Computed values

formula & space group & method & remark & result \\
\hline
Ga₂Au₂Se₃Te & C2 & r²SCAN & - & volume per atom 25.7 Å3/atom \\
Al₄P₃As & Pmm2 & HSE & - & volume per atom 21.0 Å3/atom \\
SnAlMg₄ & P4/mmm & vdW-DF2 & - & lowest ω_opt(Γ) (< 0 if imaginary) 84.95 cm^-1 \\
Mo₂YLaN₆ & Pm & GGA-PBEsol & doubtful: the cell and its end members may not have kept one structure & E_mix (ref. YMoN₃ and LaMoN₃, both P21/m) 16.90 meV/atom \\